FeCo4Ir7 (space group P2/m) was studied in PBEsol, where its energy relative to the composition-weighted average of Fe5Ir7 and Co5Ir7 in their Cmmm forms equals -4.808 meV/atom, its ν_VRH equals 0.249, its isotropic aggregate VP equals 5.476 km s⁻¹, its polycrystalline transverse sound velocity equals 3.164 km s⁻¹ and its ΘD (elastic) equals 449.6 K.